Calculated properties

Q: What does r2SCAN give for an O atom (bonded to 1 Ga and 3 Zn; 2.75 Å from the defect) at interstitial H (charge -1; as H on metal; nearest metals Zn at 1.8 Å, In at 2.0 Å, Zn at 2.1 Å, Ga at 3.1 Å and Ga at 3.4 Å) in amorphous InGaZnO4 cooled from the melt at 3 K/ps (remark: not checked against measurements; a learned potential made the glass; usually not the lowest form at this charge; includes a lasting rearrangement of the glass; without the cell's charged background, about 0.2 eV higher per unit of positive charge; with the core hole its sign may differ)?
A: The initial-state O 1s core-level shift (CLS) from the mean O binding energy in the defect-free film is 0.17 eV and the O 1s binding energy shift in the initial-state approximation, relative to the same atom without the defect is -0.13 eV.

Task: estimate the r2SCAN-D4//ωB97X-D3(BJ) result for the splitting of NiCl(g) into atomic nickel and atomic chlorine (remark: not checked against measurements; the double hybrid and the other functionals disagree; an electronic state is unsure).
Answer: bond dissociation energy at 0 K 3.80 eV

Q: What does a collision-limit estimate on ωB97M(2)//PBE0-D3(BJ) give for the gas-phase reaction GaMe2 → GaMe + Me (remark: not checked against measurements)?
A: The upper-bound log10 k(p→∞) at 200 °C, with k in s⁻¹ is 1.1, the upper-bound log10 k(p→∞) at 300 °C, with k in s⁻¹ is 3.8 and the upper-bound log10 k(p→∞) at 400 °C, with k in s⁻¹ is 5.8.

Q: What does LDA give for Ge-substituted wurtzite Zn0.67Mg0.33O (cation-site fraction 2.08%) with compensating cation vacancies (cation-site fraction 2.08%) (fully relaxed, single Zn30Mg16GeO48 SQS, single domain) (remark: the same calculation in r2SCAN+rVV10 missed its lab check)?
A: The piezoelectric strain constant d33 is 16.1 pm/V, the piezoelectric strain constant d31 is -7.1 pm/V, the piezoelectric strain constant d15 is -11.6 pm/V and the d33,f piezo coefficient of a clamped thin film (c-axis direction) is 7.87 pm/V.

Q: What does transition-state theory on rev-vdW-DF2//r2SCAN+rVV10 give for HCOOH adsorbed on SiOCH, modeled as methylated amorphous SiO2 with 2.8 Si-CH3 and 1.4 OH per nm² (supercell area of 1.45 nm²) (remark: not checked against measurements; one patch of a glass that a learned potential made; the slab may have a lower form)?
A: The activation energy of non-dissociative desorption at 250 °C (Arrhenius) is 0.62 eV, the log10[k_des,mol (s⁻¹)] at 150 °C is 9.2, the log10[k_des,mol (s⁻¹)] at 250 °C is 10.6, the log10[k_des,mol (s⁻¹)] at 350 °C is 11.6 and the log10[k_des,mol (s⁻¹)] at 450 °C is 12.2.

Task: estimate the harmonic transition-state theory on rev-vdW-DF2 result for the CHCHCHCHCCH* + O* → CHCCHCHCCH* + OH* step on the (111) surface of Mo (remark: this method missed its lab check on barriers).
Answer: log10 of the forward rate constant in site⁻¹ s⁻¹ at 200 °C and unit coverages 0.6, log10 of the forward rate constant in site⁻¹ s⁻¹ at 300 °C and unit coverages 2.7, log10 of the forward rate constant in site⁻¹ s⁻¹ at 400 °C and unit coverages 4.3 and log10 of the reverse reaction rate per site in s⁻¹ at unit coverages and 300 °C -1.7

Task: estimate the PBEsol result for nitrogen diffusion in the Rh lattice (remark: the same calculation in r2SCAN missed its lab check).
Answer: substitutional nitrogen energy relative to the most stable nitrogen state there 1.64 eV and ΔE(N_i) relative to the most stable N state there 0.00 eV

Task: estimate the r2SCAN+rVV10 result for SiMe4 adsorbed on 4H-SiC(0001), with one OH on each top Si atom (molecular adsorbate, areal density 1.02 nm⁻²) (remark: an idealized termination).
Answer: total Bader charge summed over the adsorbate atoms, net of nuclear charge 0.01 e and vacuum level shift upon adsorption 0.03 eV

Q: What does ωB97M-V//ωB97X-D3(BJ) give for the gas-phase dissociation InMe(OH2)⁺ → InMe⁺ + H2O (remark: not checked against measurements)?
A: The D(0 K) is 0.84 eV.

Q: What does r2SCAN+rVV10//rev-vdW-DF2 give for Ti(HBr)NBr3 adsorbed on the N/Ti termination of TiN(100) (remark: the same calculation in rev-vdW-DF2 missed its lab check)?
A: The formation energy referenced to solid Ti and gas-phase HBr, NH3 and H2 is -7.85 eV.

Task: estimate the ωB97X-D3(BJ) result for the product complex of the gas-phase ligand exchange NbBr5 + Al(CH3)2Cl → NbBr4Cl + Al(CH3)2Br (singlet).
Answer: r(Al–Br) for the bond made in the reaction 2.44 angstrom and Mayer bond order for the aluminum–bromine bond established in the course of the reaction 0.56

Task: estimate the r2SCAN+rVV10 result for one N2 molecule in hydrogenated amorphous silicon carbon nitride (SiCN:H) with 21 at.% H (model composition Si46N32C26H28) (at the diffusion bottleneck of one model cell, within a ring of 8 silicon, 4 carbon and 4 nitrogen atoms, centred 1.53 Å from the nearest atom of the undistorted glass, with a closest contact of 1.92 Å between N and H) (remark: not checked against measurements; the glass is a bond-switching model; for the intact gas, which may also react with the glass).
Answer: percolation barrier for permeation through the glass, measured from the free gas 1.64 eV, activation energy for diffusion, from the most stable site to the top of the easiest path through the glass 1.93 eV and ZPE correction to the permeation barrier 0.06 eV

Task: estimate the HSE06-D3(BJ)//r2SCAN+rVV10 result for the reaction [C2H3O2]* + Ru(EtCp)2 → EtCp* + [C2H3O2]Ru(EtCp) (Ru(EtCp)2 = bis(ethylcyclopentadienyl)ruthenium) at a full inhibitor layer of acetic acid (bound by AcOH + OH* → C2H3O2* + H2O; 3.4 per nm²) on amorphous WO3, OH coverage 4.1 nm⁻² (native WOx model) (supercell area of 1.46 nm²) (remark: not checked against measurements; its electronic state is in doubt; one patch of a glass that a learned potential made).
Answer: energy of the separated products relative to the separated reactants 3.22 eV

Q: What does r2SCAN ΔSCF on r2SCAN+rVV10 geometries give for a C atom (bonded to 3 H and C) of intact adsorbed EtOH on bare C54-TiSi2(001) (coverage 0.64 per nm²) (remark: not checked against measurements; the thin slab distorts; the surface is metastable, as it has a lower form; the hole is probably overscreened in this small cell)?
A: The core-level C 1s binding-energy shift (relative to C bonded to 3 H and C in gaseous EtOH, after adding the adsorbate-free surface's work function) is -0.80 eV and the final-state (screening) part of the C 1s shift (relative to C bonded to 3 H and C in gaseous EtOH, after adding the adsorbate-free surface's work function) is -1.87 eV.

Task: estimate the HSE06 on r2SCAN geometries result for a Zn atom (neighbours O at 2.00, 2.01, 2.01 and 2.02 Å; nearest metal Zn at 3.09 Å; 4.97 Å from the defect) at an O vacancy (charge +1; the missing O was bonded to 1 Ga and 3 Zn; nearest metals Ga at 1.7 Å, Zn at 1.8 Å, Zn at 2.6 Å, Zn at 2.6 Å and Zn at 3.5 Å) in Ga-Zn-O in the amorphous phase (Ga:Zn at. ratio 1:2) (remark: not checked against measurements; a learned potential made the glass; the isotropic part lacks core polarization; this form is never the stable one in HSE06).
Answer: A_iso(⁶⁷Zn) 11.0 MHz, smallest-magnitude principal value of the ⁶⁷Zn hyperfine tensor 10.3 MHz, ⁶⁷Zn hyperfine principal value (intermediate in magnitude) 10.4 MHz and largest-magnitude principal value of the ⁶⁷Zn hyperfine tensor 12.3 MHz

Task: estimate the r2SCAN result for Ta at the coincidence interface of Cu(111) with Si-terminated 3C-SiC(111) (one solute atom per 0.72 nm², matched at 13:9 surface cells, rotated by 13.9°, SiC strained by -1.4% and -1.4%) (remark: this method missed its lab check; an idealized interface, with no sites tried inside the SiC; the conductor would break within itself first; includes a transfer of charge that parted faces wouldn't have).
Answer: Rice-Wang strengthening energy per solute atom (positive = strengthening, negative = embrittling), solute remaining on the SiC surface 1.36 eV and solute-induced change in the work of separation per unit area, with the solute left on the SiC fracture surface 0.30 J m⁻²